Computed values

Formula	Symmetry	System	Theory	Remark	Result
SiHI2 on IrSi(011) (axes b < a < c), Si termination, precovered with 8.9 Cl per nm²	-	slab cell with a surface area of 1.57 nm²	optB88-vdW//rev-vdW-DF2	the same calculation in rev-vdW-DF2 missed its lab check on clean surfaces; an adsorbed state may be short-lived	change in adsorption energy from the clean surface (positive if weaker) 1.12 eV
gas-phase abstraction Ti(CH3CH(CH3)O)4 + CH3 → Ti(CH3CH(CH2)O)(CH3CH(CH3)O)3 + CH4	-	-	PW6B95-D3(BJ)//ωB97X-D3(BJ)	the same calculation in ωB97M-V missed its lab check on activation energies	activation enthalpy at 298 K (from separated reactants, doublet path) 41.9 kJ/mol
HfO2:N,F in the polar Pca21 orthorhombic phase, 1.56% N and 1.56% F anion-site substitution	-	Hf32O62NF cell at zero stress, coherent polarization reversal along the Pbcm pathway, O ions moving across the cation planes	r2SCAN	not checked against measurements	switching barrier 176.3 meV per formula unit; energy of the reversed state relative to the start, with the dopants left in place 3.4 meV per formula unit; spontaneous polarization (half the charge switched along c) 68.5 μC/cm²
reaction Mo(PF3)4* → Mo(PF3)3* + PF3* on Mo/Si-terminated tetragonal MoSi2(110)	-	-	harmonic transition-state theory on r2SCAN+rVV10//rev-vdW-DF2	the same calculation in rev-vdW-DF2 missed its lab check on barriers; an earlier saddle may be higher; no saddle was found on the path	log10 of the forward rate constant in s⁻¹ (200 °C) 10.0; log10 of the forward rate constant in s⁻¹ (300 °C) 10.7; log10 of the forward rate constant in s⁻¹ (400 °C) 11.2
layered hexagonal GaN co-doped with 8.33 cat% Zn and 8.33 cat% Si, held flat	-	Ga40Zn4Si4N48 SQS supercell, one configuration, coherent with wurtzite (0001) at -2% biaxial strain	r2SCAN+rVV10	not checked against measurements	lattice constant a 3.099 Å; lattice constant c 5.337 Å
the reactant complex of the gas-phase reaction Mo((CH3)3CN)2(N(CH3)2)2 + SiH3OH → Mo((CH3)3CNH)((CH3)3CN)(N(CH3)2)2(OSiH3)	-	singlet; second reactant: a molecular model of a lone silanol, in its smallest model; surface modeled: silica	r2SCAN-D4//ωB97X-D3(BJ)	not checked against measurements	enthalpy at 298 K relative to the separated reactants -37.8 kJ/mol
bare Si(111), with adatoms and rest atoms (2×2)	-	C atom (bonded to 3 H and O) of intact adsorbed MeOH, adsorption density 0.65 nm⁻²	PBEsol ΔSCF on r2SCAN+rVV10 geometries	not checked against measurements; the real surface's full reconstruction is left out; less sure, as electrons probably drifted into a level that the hole pulls down	core-level C 1s binding-energy shift (relative to C bonded to 3 H and O in gaseous MeOH) -0.10 eV
cubic CaF2	-	sodium–yttrium complex (Na(Ca)–Y(Ca)), in the q = 0 charge state	r2SCAN	-	Bader charge of F (mean over 2 atoms 1.4 Å from the defect's centre) -0.83 e; Bader charge of F (mean over 8 atoms 3.0 Å from the defect's centre) -0.84 e; Bader charge of F (mean over 4 atoms 4.1 Å from the defect's centre) -0.84 e
polar orthorhombic HfO2	No. 29	silicon–silicon complex (Si(Hf)–Si(Hf)), charge -2, C1 symmetry, local vibrational mode: the highest of 7	r2SCAN	its lab check passed, but had no case like this	harmonic wavenumber 963 cm-1; harmonic wavenumber (³⁰Si in place of ²⁸Si at both of the defect's Si) 951 cm-1
a shorted capacitor of wurtzite Al0.67Sc0.33N (0001) between Mo(110) electrodes	-	8 cation planes thick, ordered alloy with zigzag chains of the rarer cation, bcc Mo strained to fit the film, abrupt single-domain model, with Hf in place of all the outermost cations at its top interface, polarized toward the top interface, at the interface that the polarization points away from	r2SCAN+rVV10	not checked against measurements	areal density of contacts from the film's Sc to the electrode's Mo 15.7 per nm²; shortest length of contacts from the film's Sc to the electrode's Mo 2.74 Å; mean length of contacts from the film's Sc to the electrode's Mo 3.28 Å
amorphous indium gallium zinc oxide with an atomic ratio of In:Ga:Zn = 1:3:6	-	Zn atom (bonded to 4 O; 2.65 Å from the defect) at an O vacancy (charge 0; the missing O was bonded to 1 Ga and 3 Zn; nearest metals Zn at 1.5 Å, Ga at 1.6 Å, Zn at 2.0 Å, Zn at 2.7 Å and Zn at 3.5 Å)	r2SCAN	such values missed their lab check; a learned potential made the glass; the sign means little, as η is near 1	quadrupole coupling C_Q of ⁶⁷Zn 29.5 MHz; field-gradient asymmetry η 0.93
bare Cu(111)	-	C atom (bonded to 3 C and As) of intact adsorbed AsH2(tBu), coverage 1.14 per nm²	RPBE ΔSCF on r2SCAN+rVV10 geometries	its lab check passed, but had no case like this; the hole is probably overscreened in this small cell	core-level C 1s binding energy (from the Fermi level, calibrated to one measured line) 285.13 eV
amorphous In-Ga-O with In:Ga = 1:2	-	metal with a share of the trapped electrons at interstitial H (charge -1; with two electrons trapped on metals)	r2SCAN	such values missed their lab check, which had only other elements; a learned potential made the glass; some sites may ionize in a larger cell; some sites aren't minima in HSE06; most sites include a lasting rearrangement of the glass; most sites are probably less stable than at charge +1	size of the quadrupole coupling C_Q of ¹¹⁵In (mean over 40 sites where that is In) 297 MHz; size of the quadrupole coupling C_Q of ¹¹⁵In (lowest of 40 sites where that is In) 99 MHz; size of the quadrupole coupling C_Q of ¹¹⁵In (highest of 40 sites where that is In) 476 MHz; scatter (1σ) of the size of the quadrupole coupling C_Q of ¹¹⁵In (over 40 sites where that is In) 88 MHz; size of the quadrupole coupling C_Q of ¹¹⁵In (mean over the 6 sites where it's bonded to 3 O) 353 MHz; size of the quadrupole coupling C_Q of ¹¹⁵In (mean over the 22 sites where it's bonded to 4 O) 304 MHz
Ru	P63/mmc	W-N pair (W on Ru's site and interstitial N), 96-site supercell, 2.02 Å apart, sharing 4 host neighbours, N beside 5 Ru	r2SCAN	not checked against measurements	binding energy (positive if they attract) 0.338 eV
surface reaction AlBrCl2* → AlCl2* + Br* on aluminum-terminated D023-ZrAl3(110)	-	-	harmonic transition-state theory on RPBE//rev-vdW-DF2	-	log10 of the forward rate constant in s⁻¹ (200 °C) 12.0; log10 of the forward rate constant in s⁻¹ (300 °C) 12.2; log10 of the forward rate constant in s⁻¹ (400 °C) 12.2; log10 of the backward rate constant in s⁻¹ (300 °C, per site at unit coverages) 10.1; log10 of the reaction probability per collision from the gas (300 °C) 0.0
interstitial O near the interface of amorphous Al2O3 on amorphous InGa3Zn2O8	-	1.9 Å into the amorphous InGa3Zn2O8 from interface 1, bonded to 2 Ga + 1 Zn at charge +1, bonded to 1 Ga + 1 In + 1 Zn at charge -2, Fermi level at the VBM of amorphous InGa3Zn2O8, against O2 molecules	HISS	one site in one model; the defect moves or rebonds away from this site; not checked against measurements	formation energy (charge +1) -1.19 eV; formation energy (charge 0) 0.95 eV
V2N	P-31m	C trapped at a vacancy of N, the lowest of the inequivalent N sites	r2SCAN+rVV10 on rescaled r2SCAN geometries	not checked against measurements; the lowest interstitial has a host atom off its site, which may take a high barrier to reach; in the undisturbed crystal it would dissolve less, bind to vacancies more strongly and perhaps move faster	log10 of the vacancies per host atom needed to trap half of the C (100 °C) -30.4; log10 of the vacancies per host atom needed to trap half of the C (400 °C) -16.8; log10 of the vacancies per host atom needed to trap half of the C (800 °C) -10.5
luzonite AlGa3As4	No. 215	nickel incorporated on the gallium sublattice (Ni(Ga)), alloy with ordered site occupancies	HSE06	this method missed its lab check	highest stable charge 0.00 e
aqueous TaO(OH)2-OTaO(OH)2 + HF2⁻ reaction (Ta–O cleavage, Ta2O5 cluster model)	-	3 extra explicit H2O, [etchant] = 1 M, incoming ligand coordinates to the metal first	LC-ωPBE-D3(BJ)/SMD//B3LYP-D4	this method missed its lab check; the change with temperature is unreliable; the metal has fewer neighbors than in many solids, so may react far more easily than its film; the metal may hold too few waters; ωB97M-V's barriers on metals are below measured ones; forms with a further bridge, which can be much lower, were left out	log10 of the Eyring rate per bond in s⁻¹ (80 °C, 1 mol/L of etchant) 2.7
cubic CoSi2	No. 225	brittle cleavage along a (111) sheet of N solutes occupying Si lattice sites, fluorite-type structure, 2.05 N per nm² (1 per 4 primitive surface cells), charge-neutral cell, cleaved between atomic planes 1.53 Å apart, Si-terminated on both sides	r2SCAN	r2SCAN probably overstates the clean faces' magnetism	traction (at a rigid opening of 0.25 Å) 27.8 GPa; traction (at a rigid opening of 0.45 Å) 31.4 GPa; traction (at a rigid opening of 0.65 Å) 28.0 GPa; traction (at a rigid opening of 0.9 Å) 21.1 GPa; traction (at a rigid opening of 1.4 Å) 8.47 GPa; traction (at a rigid opening of 2.2 Å) 2.29 GPa
hexagonal TiB2	No. 191	vacancy-mediated gallium diffusion, Ti-site species + V_Ti pair, chemical-potential range cut off by elemental precipitation or spontaneous vacancies, stability against other compounds not imposed	r2SCAN	this method missed its lab check; may not be converged with the cell's size; an upper bound; diffusion in real samples may be far faster	activation energy of diffusion with equilibrium vacancies (Ti-rich) 10.16 eV; activation energy of diffusion with equilibrium vacancies (B-rich) 6.80 eV
gaseous carbon dioxide (CO2)	-	O atom (bonded to C; one of 2 alike), in the isolated-molecule limit	CCSD(T) with a fixed core hole on r2SCAN+rVV10 geometries	-	core-level O 1s binding-energy shift (relative to O bonded to 2 H in gaseous H2O) 1.45 eV
PtSi	Pnma	cleavage on the (100) plane, MnP-type structure, axes b < a < c, cut between atomic planes 0.81 Å apart, with Si outermost on both sides	r2SCAN	in r2SCAN the structure is unstable, or nearly so, even before it's strained; another cut of this plane is weaker	traction (at a rigid opening of 0.15 Å) 14.9 GPa; traction (at a rigid opening of 0.3 Å) 23.2 GPa; traction (at a rigid opening of 0.45 Å) 26.8 GPa; traction (at a rigid opening of 0.55 Å) 27.3 GPa; traction (at a rigid opening of 0.6 Å) 27.2 GPa; traction (at a rigid opening of 0.8 Å) 24.8 GPa
α-Ga2O3 (R-3c) with Cl on 4.17% of the O sites (2.6×10²¹ cm⁻³)	-	periodic array of neutral dopants, at the undoped r2SCAN lattice, no spin-orbit coupling	TASK on r2SCAN geometries	the same calculation in HSE06 missed its lab check	calculated change in the band gap on doping (between the host-like band edges) 0.001 eV
aqueous cleavage of the Si-Si bond of SiH(OSiH3)2-SiH3 (a cluster model of silicon's native oxide) by water (helped by NH3)	-	3 extra explicit H2O, [etchant] = 1 M, associative pathway	ωB97M-V/C-PCM//B3LYP-D4	this method missed its lab check	Gibbs energy of the reactant complex relative to the separated reactants (25 °C) 40.8 kJ/mol; Gibbs energy of the first transition state relative to the separated reactants (Si-O forms and H transfer, 25 °C) 56.6 kJ/mol; Gibbs energy of the first intermediate relative to the separated reactants (adduct, 25 °C) 35.1 kJ/mol; Gibbs energy of the second transition state relative to the separated reactants (Si-Si breaks, 25 °C) 55.0 kJ/mol; Gibbs energy of the second intermediate relative to the separated reactants (with the bond broken and a new group on the center, 25 °C) 23.7 kJ/mol; Gibbs energy of the product complex relative to the separated reactants (25 °C) -94.9 kJ/mol
H-covered Si0.5Ge0.5(100) surface (2×1, 1 H on each dimer atom)	-	etch step (*Ge)SiH3 + *Ge-H → *Ge + *Ge + SiH4(g) (SiH4 leaving, with a neighbour's H; once the site has reacted with 2 H2), surface Si with pre-reaction bonds to H of 1.48, 1.48 and 1.49 Å and to Ge of 2.39 Å, of which the 2.39 Å one breaks, lateral cell area 1.22 nm²	transition-state theory on rev-vdW-DF2//r2SCAN+rVV10	r2SCAN+rVV10 missed its lab check on barriers; one random arrangement of the alloy	log10 of the rate constant of crossing the barrier in s⁻¹ (25 °C) -6.6; log10 of the rate constant of crossing the barrier in s⁻¹ (250 °C) 2.2; log10 of the rate constant of crossing the barrier in s⁻¹ (600 °C) 7.0
otherwise hydrogen-covered germanium (001)-(2×1) surface	-	reaction AsH3(g) → AsH2* + H* (dissociative adsorption; AsH2 goes to the Ge atom and H to the Sn atom) at the two atoms of one dimer (bare Ge and bare Sn), in-plane supercell area 2.56 nm²	RPBE//r2SCAN+rVV10	r2SCAN+rVV10 missed its lab check on barriers; a lower path may exist	activation barrier (from the adsorbed state) 0.81 eV; transition-state energy (relative to the separated reactants) 0.59 eV; reverse barrier 1.38 eV
one additional Ag atom in normal-density a-SiO2 (bond-switching model)	-	+2 charge state, Fermi level at the middle of the gap, averaged over supercells using the most stable site in each	r2SCAN	not checked against measurements; the glass is a bond-switching model	solution energy (against bulk Ag) 5.75 eV; solution energy (against a free Ag atom) 2.88 eV
amorphous indium gallium zinc oxide with an atomic ratio of In:Ga:Zn = 1:4:1	-	Ga atom (bonded to 4 O; to 5 O without the defect; 2.57 Å from the defect) at an O vacancy (charge 0; the missing O was bonded to 1 In and 2 Ga; nearest metals Ga at 1.8 Å, In at 1.8 Å, Ga at 2.6 Å, Ga at 3.3 Å and Ga at 3.3 Å)	LAK on r2SCAN geometries	such values missed their lab check; a learned potential made the glass; the sign means little, as η is near 1	quadrupole coupling C_Q of ⁷¹Ga 13.8 MHz
tetragonal AlTiN2	No. 141	P bound to the Al vacancy, P incorporated from PH3 (releasing H2), 3 N neighbours, one Ti_Al antisite, including vacancy formation, removed Al referred to elemental Al	r2SCAN	not checked against measurements	solution energy (without zero-point energy) 5.00 eV; solution energy (with zero-point energy) 4.83 eV
aqueous conversion of [Zr(C6H5O7)(H2O)5]⁺ (square antiprismatic, singlet, ligand bound by 1 alcohol O and 2 carboxyl O, protonated at carboxyl O) to [Zr(C6H6O7)(OH)(H2O)4]⁺ (pentagonal bipyramidal, singlet, ligand bound by 1 alcohol O and 1 carboxyl O, protonated at carboxyl O ×2)	-	balanced by liquid water; ligand, in any protonation state: citrate	r2SCAN-D4/SMD//B3LYP-D4 with no outer waters	not checked against measurements	standard Gibbs energy change at 25 °C 13.2 kJ/mol
β-Si3N4	-	rhodium in an interstitial position (Rh(i)), charge -2, spin 1/2, about C3h symmetry, nucleus: N with 3 Si at 1.71 to 1.77 Å, 2.96 Å from the atom with the most spin, mean of 6 alike	DD-PBE0 on HSE06 geometries	this charge is never the stable one	isotropic ¹⁴N hyperfine coupling a 11.9 MHz; axial ¹⁴N hyperfine coupling b (A∥ = a + 2b) 1.52 MHz; quadrupole coupling eQVzz/h of ¹⁴N -2.23 MHz; net spin on the atom (in its Voronoi cell) 0.039 electrons